Computed values

According to r2SCAN+U, Y3VO5(OH)3 [P2_1/m] has a H 1s orbital occupancy per atom of 0.3 and an occupied H 1s band center relative to the valence band maximum of -7.31 eV.
According to r2SCAN, CrNi2 [Cmcm] has a Cr 3d orbital occupancy per atom of 5.1, a band center ε_3d − EF of occupied Cr states of -2.42 eV, a Ni 3d orbital occupancy per atom of 8.8 and a band center ε_3d − EF of occupied Ni states of -2.18 eV.
At the r2SCAN level, RhPt6Ga [Fmmm] shows a Ga 4p orbital occupancy per atom of 2.2 and a band center ε_4p − EF of occupied Ga states of -4.74 eV.
According to r2SCAN, SrMg4Ir [Pmma] has an Ir 5d orbital occupancy per atom of 8.9 and a band center ε_5d − EF of occupied Ir states of -2.24 eV.
According to r2SCAN, Zr4CuGa3 [Pmm2] has a Ga 4p orbital occupancy per atom of 2.5 and a band center ε_4p − EF of occupied Ga states of -2.25 eV.
At the r2SCAN level, CaLaIrGe2 [C2/m] shows a Ge 4s orbital occupancy per atom of 1.4, a band center ε_4s − EF of occupied Ge states of -8.55 eV, a Ge 4p orbital occupancy per atom of 3.2 and a band center ε_4p − EF of occupied Ge states of -2.49 eV.
At the r2SCAN+U level, Ti4V2O9 [Cc] shows a Ti 3d orbital occupancy per atom of 2.0, an occupied Ti 3d band center relative to the valence band maximum of -4.56 eV, a V 3d orbital occupancy per atom of 3.4, an occupied V 3d band center relative to the valence band maximum of -1.58 eV, an O 2p orbital occupancy per atom of 5.0 and an occupied O 2p band center relative to the valence band maximum of -5.32 eV.
At the r2SCAN+rVV10 level, lithium tetraiodoindate (LiInI4) [P2_1/c] shows an In 5s orbital occupancy per atom of 1.0, an occupied In 5s band center relative to the valence band maximum of -5.71 eV, an In 5p orbital occupancy per atom of 1.6, an I 5p orbital occupancy per atom of 5.3 and an occupied I 5p band center relative to the valence band maximum of -1.40 eV.
At the r2SCAN+rVV10 level, C14H4Br10 [P-1] shows a C 2p orbital occupancy per atom of 3.0, a H 1s orbital occupancy per atom of 0.7, an occupied H 1s band center relative to the valence band maximum of -5.14 eV, a Br 4p orbital occupancy per atom of 5.0 and an occupied Br 4p band center relative to the valence band maximum of -2.59 eV.
According to r2SCAN+rVV10, Rb2Au2ZrTe4 [C222] has a Rb 4p orbital occupancy per atom of 6.0, an occupied Rb 4p band center relative to the valence band maximum of -11.66 eV, an Au 5d orbital occupancy per atom of 9.8, an occupied Au 5d band center relative to the valence band maximum of -3.98 eV, a Zr 4d orbital occupancy per atom of 3.1 and an occupied Zr 4d band center relative to the valence band maximum of -2.27 eV.
At the r2SCAN+rVV10 level, C16H32N8O4PtS4 [P-1] shows a N 2p orbital occupancy per atom of 3.5, an occupied N 2p band center relative to the valence band maximum of -6.24 eV, a H 1s orbital occupancy per atom of 0.6, an occupied H 1s band center relative to the valence band maximum of -6.59 eV, a Pt 5d orbital occupancy per atom of 8.8 and an occupied Pt 5d band center relative to the valence band maximum of -2.73 eV.
According to r2SCAN, HfAu6Zn [C2/m] has a Hf 5d orbital occupancy per atom of 3.2, a band center ε_5d − EF of occupied Hf states of -3.44 eV, an Au 5d orbital occupancy per atom of 9.7, a band center ε_5d − EF of occupied Au states of -4.94 eV, a Zn 3d orbital occupancy per atom of 10 and a band center ε_3d − EF of occupied Zn states of -7.67 eV.